Simulation summary

| Compound | Symmetry | Method | Bulk modulus [GPa] |
|---|---|---|---|
| Co8 Ge1 | I4/mmm | r2SCAN meta-GGA | 191 |
| Al1 C1 N1 Si1 | P3m1 | r2SCAN meta-GGA | 217 |